Compound  Symmetry  Case  Theory  Remark  Result
Al  Fm-3m  +1% biaxial strain in the (110) plane  MEAM (force field)  -  E_strained − E_unstrained 1.230 meV per atom; average in-plane normal stress (+ tensile, − compressive) 1.183 GPa
InAlO3  No. 160  (0001)-plane biaxial strain: -1.5%, cell clamped out of plane  rev-vdW-DF2  -  E_strained − E_unstrained 7.835 meV per atom; average in-plane normal stress (+ tensile, − compressive) -7.213 GPa
2H-SiC  P63mc  +1% biaxial strain in the (10-10) plane, other dimensions held  GFN1-xTB (tight binding)  -  E_strained − E_unstrained 3.513 meV per atom; average in-plane normal stress (+ tensile, − compressive) 4.904 GPa
ZB InP  -  -1% [111] uniaxial strain  PET-MAD-S 1.6 (machine-learned potential)  -  E_strained − E_unstrained 0.767 meV per atom; uniaxial stress (tension positive) -0.984 GPa
cubic AlSb  -  +3% uniaxial deformation along [001], cell otherwise fixed  PBE  -  E_strained − E_unstrained 6.479 meV per atom; uniaxial stress (tension positive) 2.248 GPa
alpha-GeTe  R3m  -3% biaxial strain in the (0001) plane, other dimensions held  PET-OMAD-S (machine-learned potential)  -  E_strained − E_unstrained 16.25 meV per atom; average in-plane normal stress (+ tensile, − compressive) -3.533 GPa
AlB2N3  I-4m2  +0.5% biaxial strain in the (100) plane  PET-OMat-S (machine-learned potential)  -  E_strained − E_unstrained 0.802 meV per atom; average in-plane normal stress (+ tensile, − compressive) 3.571 GPa
wurtzite AlN  P63mc  +1% biaxial strain in the (10-10) plane, other dimensions held  MEAM (force field)  -  E_strained − E_unstrained 3.312 meV per atom; average in-plane normal stress (+ tensile, − compressive) 4.956 GPa
SiGe  No. 187  biaxially strained by -1.2% in the (10-10) plane  GFN1-xTB (tight binding)  -  E_strained − E_unstrained 3.177 meV per atom; average in-plane normal stress (+ tensile, − compressive) -1.827 GPa
layered LiCoO2  -  biaxially strained by +1.5% in the (0001) plane  RPBE  -  E_strained − E_unstrained 4.234 meV per atom; average in-plane normal stress (+ tensile, − compressive) 5.157 GPa
BN  No. 187  biaxially strained by -3% in the (0001) plane  GFN1-xTB (tight binding)  -  E_strained − E_unstrained 61.30 meV per atom; average in-plane normal stress (+ tensile, − compressive) -38.01 GPa
CaF2  Fm-3m  -1.5% biaxial strain in the (001) plane  PET-OMat-S (machine-learned potential)  -  E_strained − E_unstrained 3.520 meV per atom; average in-plane normal stress (+ tensile, − compressive) -2.731 GPa
Zr2Ag  No. 139  (001)-plane biaxial strain: +1.5%, cell clamped out of plane  EAM (force field)  doubtful: it relaxed to a cell whose proportions differ from the given one's by over 8%  E_strained − E_unstrained 6.846 meV per atom; average in-plane normal stress (+ tensile, − compressive) 3.325 GPa
CsCl-type RuAl  -  biaxially strained by +2.4% in the (001) plane  r2SCAN  doubtful  E_strained − E_unstrained 15.67 meV per atom
SnGeSSe  R3m  +3% biaxial strain in the (0001) plane  optB88-vdW  -  E_strained − E_unstrained 10.74 meV per atom; average in-plane normal stress (+ tensile, − compressive) 2.333 GPa
2H graphite (C)  -  biaxially strained by +1.5% in the (0001) plane  GFN1-xTB (tight binding)  -  E_strained − E_unstrained 17.25 meV per atom; average in-plane normal stress (+ tensile, − compressive) 20.80 GPa
cubic Li3Sb  -  +1% [111] uniaxial strain  vdW-DF-cx  -  E_strained − E_unstrained 1.155 meV per atom; uniaxial stress (tension positive) 0.879 GPa
CsAu  No. 221  biaxially strained by +0.5% in the (001) plane  PET-OMat-S (machine-learned potential)  -  E_strained − E_unstrained 0.144 meV per atom; average in-plane normal stress (+ tensile, − compressive) 0.109 GPa
SiSn  No. 187  biaxially strained by -1.6% in the (0001) plane  r2SCAN  -  E_strained − E_unstrained 7.060 meV per atom; average in-plane normal stress (+ tensile, − compressive) -2.681 GPa
NaCl-type CaSe  -  biaxially strained by -1% in the (001) plane  PET-OMat-S (machine-learned potential)  -  E_strained − E_unstrained 1.942 meV per atom; average in-plane normal stress (+ tensile, − compressive) -1.190 GPa
Zr2Ni  No. 140  +2.4% uniaxial deformation along [100], cell otherwise fixed  EAM (force field)  -  E_strained − E_unstrained 4.413 meV per atom; uniaxial stress (tension positive) 3.212 GPa
YSeH  P-6m2  +2.4% uniaxial strain along [11-20], other dimensions held  AM05  -  E_strained − E_unstrained 5.004 meV per atom; uniaxial stress (tension positive) 4.010 GPa
zinc-blende ZnSe  No. 216  -0.8% [001] uniaxial strain  PET-OMAD-S+D3(BJ) (machine-learned potential)  -  E_strained − E_unstrained 0.202 meV per atom; uniaxial stress (tension positive) -0.369 GPa
MgZnO2  No. 115  biaxially strained by +0.8% in the (100) plane  PET-OMat-S+D3(BJ) (machine-learned potential)  -  E_strained − E_unstrained 1.032 meV per atom; average in-plane normal stress (+ tensile, − compressive) 1.717 GPa